* GaN(0001) surface with 3/4 ML OH and 1/4 ML H<sub>2</sub>O atop Ga, after substitution of Cl for 2.9 OH per nm², periodic surface cell, 1.05 nm² in area: r2SCAN+rVV10 (remark: from a provisional projection; the polar slab has an unscreened field; the starting surface has a lower form) mean Cl-Ga ICOHP (added Cl bonded to 1 Ga) -6.40 eV, mean Cl-Ga bond order ICOBI (added Cl bonded to 1 Ga) 0.79
* initially bare GaAs(110), after adsorbing 13.3 Cl per nm², 1.35 nm² cell: r2SCAN+rVV10 (remark: a rebuilt layer, which a real surface needn't reach; from a provisional projection) mean Cl-Ga ICOHP (added Cl bonded to 1 Ga) -6.77 eV, mean Cl-Ga bond order ICOBI (added Cl bonded to 1 Ga) 0.91